Simulation summary

compound; system; theory; remark; ΔE_ads for the molecularly adsorbed state (negative = stable) [eV]
Mo(110) (clean surface); "tricarbonyl(cycloheptatriene)molybdenum adsorbed on a full inhibitor layer of butanethiol (bound by BuSH → C4H9S* + ½ H2; 5.9 per nm²), less one molecule per cell,, surface cell area 1.54 nm²"; optB88-vdW//r2SCAN+rVV10; not checked against measurements; -0.91